Simulation summary

crystal & space group & method & remark & result \\
\hline
Y2TaPdS6 & P-1 & r²SCAN+rVV10 & the magnetic order is undecided & maximum local moment m$_{max}$ 0.17 μB; magnetization 0.01 T; modulus of the electron spin polarization P(E$_F$) 37 % \\
FePdSbO$_5$ & No. 2 & r²SCAN+U+rVV10 & the magnetic order is undecided & maximum local moment m$_{max}$ 4.02 μB; magnetization 0.00 T; modulus of the electron spin polarization P(E$_F$) 0.00 %; energetic preference for ferromagnetism over the lowest-lying alternative ordering -69 meV per magnetic atom \\
nickel iron hafnium oxide NiFeHfO$_5$ & No. 14 & r²SCAN+U & - & maximum local moment m$_{max}$ 3.87 μB; magnetization 0.00 T; energetic preference for ferromagnetism over the lowest-lying alternative ordering -62 meV per magnetic atom \\
titanium tungsten cobalt silicide Ti$_7$WCo$_{16}$Si$_8$ & No. 225 & r2SCAN & - & maximum local moment m$_{max}$ 1.26 μB; magnetization 0.56 T; modulus of the electron spin polarization P(E$_F$) 100 %; energetic preference for ferromagnetism over the lowest-lying alternative ordering 166 meV per magnetic atom \\
aluminum rhenium oxide AlReO$_4$ & No. 109 & r2SCAN & - & maximum local moment m$_{max}$ 0.95 μB; magnetization 0.00 T; energetic preference for ferromagnetism over the lowest-lying alternative ordering -5 meV per magnetic atom \\
V5Si3 & Pnma & r2SCAN & the magnetic order is undecided & maximum local moment m$_{max}$ 0.55 μB; magnetization 0.10 T; modulus of the electron spin polarization P(E$_F$) 14 %; energetic preference for ferromagnetism over the lowest-lying alternative ordering 4 meV per magnetic atom \\
scandium boride Sc$_3$B$_4$ & No. 71 & r2SCAN & - & maximum local moment m$_{max}$ 0.20 μB; magnetization 0.12 T; modulus of the electron spin polarization P(E$_F$) 42 %; energetic preference for ferromagnetism over the lowest-lying alternative ordering 12.9 meV per magnetic atom \\
CrTiF₈ & P-1 & r²SCAN+U+rVV10 & the magnetic order is undecided & maximum local moment m$_{max}$ 1.55 μB; magnetization 0.19 T; energetic preference for ferromagnetism over the lowest-lying alternative ordering 0.0 meV per magnetic atom \\
Mg$_{14}$AlCr$_3$O$_6$(CO$_3$)$_{14}$ & No. 146 & r2SCAN & the magnetic order is undecided & maximum local moment m$_{max}$ 2.39 μB; energetic preference for ferromagnetism over the lowest-lying alternative ordering -165 meV per magnetic atom \\
CsMn$_4$AsS$_3$ & No. 63 & HSE06 & - & maximum local moment m$_{max}$ 4.21 μB; magnetization 0.00 T; energetic preference for ferromagnetism over the lowest-lying alternative ordering -314 meV per magnetic atom \\
ScMnAl$_8$ intermetallic & No. 38 & r2SCAN & the magnetic order is undecided & maximum local moment m$_{max}$ 3.44 μB; magnetization 0.00 T; modulus of the electron spin polarization P(E$_F$) 0.00 %; energetic preference for ferromagnetism over the lowest-lying alternative ordering -3 meV per magnetic atom \\
magnesium niobium iron phosphide MgNbFe$_2$P$_2$ & No. 129 & r2SCAN & - & maximum local moment m$_{max}$ 2.55 μB; magnetization 0.00 T; modulus of the electron spin polarization P(E$_F$) 0.00 %; energetic preference for ferromagnetism over the lowest-lying alternative ordering -16 meV per magnetic atom \\